DFT (r2SCAN) run on AgCuO2 (C2/m), (100) surface finished: electron work function = 5.82 eV
r2SCAN+rVV10 run on AcS (P63/mmc), (21-30) surface finished: electron work function = 2.95 eV
r2SCAN+rVV10 run on tetragonal LaSbSe(001) slab (No. 139) finished: electron work function = 4.84 eV
r2SCAN+rVV10 run on hexagonal Pb5Pd3Cs(0001) slab (No. 191) finished: electron work function = 1.99 eV
DFT (r2SCAN) run on Nb3Os2CuSn3 (Imm2), (010) surface finished: electron work function = 4.42 eV
DFT (r2SCAN) run on orthorhombic AlRu2La2(112) slab (No. 71) finished: electron work function = 3.10 eV
DFT (r2SCAN) run on cubic PdLu2Li(111) slab (No. 225) finished: electron work function = 2.63 eV
DFT-PBE run on tetragonal CoCeSi(001) slab (No. 129) finished: electron work function = 2.20 eV
DFT (r2SCAN) run on BaPa2Ir3 (Cmcm), (010) surface finished: electron work function = 2.24 eV
DFT (r2SCAN) run on orthorhombic PtEr2(001) slab (No. 62) finished: electron work function = 2.89 eV
DFT-PBE run on CsCl-type BePd(100) slab finished: electron work function = 4.46 eV
DFT-PBE run on tetragonal Fe2ThSi2(103) slab (No. 139), no spin finished: electron work function = 3.94 eV
r2SCAN+rVV10 run on trigonal Pd3Cs2P2(0001) slab (No. 164) finished: electron work function = 1.59 eV
DFT (r2SCAN) run on rhombohedral Mo6SbS8(01-12) slab (No. 148) finished: electron work function = 5.20 eV
DFT (r2SCAN) run on tetragonal Co2CaSi2(001) slab (No. 139), another cut, no spin finished: electron work function = 1.93 eV
DFT (r2SCAN) run on tetragonal FePrSi3(100) slab (No. 107), no spin finished: electron work function = 3.98 eV
r2SCAN+rVV10 run on tetragonal Ga2ZrLi(211) slab (No. 123) finished: electron work function = 3.74 eV
DFT (r2SCAN) run on LaRhGe2 (Cmcm), (110) surface finished: electron work function = 3.14 eV
DFT (r2SCAN) run on VMn (Pm-3m), (110) surface finished: electron work function = 4.51 eV
DFT (r2SCAN) run on monoclinic IrPS(001) slab (No. 14) finished: electron work function = 4.88 eV
DFT (r2SCAN) run on cubic NiSc(110) slab (No. 221), no spin finished: electron work function = 3.59 eV
r2SCAN+rVV10 run on HfZrSe (P4/nmm), (001) surface finished: electron work function = 3.93 eV
r2SCAN+rVV10 run on monoclinic SnPtAc(100) slab (No. 14) finished: electron work function = 3.58 eV
DFT (r2SCAN) run on hexagonal lanthanum monosulfide(10-12) slab (No. 194) finished: electron work function = 2.24 eV; vs lab value: LaS (phase not stated): work function = 3.73 eV (1500 K, thermionic emission)